HSE06 predicts that substitutional Hf in diamond cubic elemental silicon has a d_min(Hf–Si), q = +2 of 2.60 angstrom, an off-center distance of the Hf dopant, charge state +2 of 0.87 angstrom, a d_min(Hf–Si), q = +1 of 2.56 angstrom, an off-center distance of the Hf dopant, charge state +1 of 0.82 angstrom, a d_min(Hf–Si), q = 0 of 2.52 angstrom and an off-center distance of the Hf dopant, charge state 0 of 0.87 angstrom.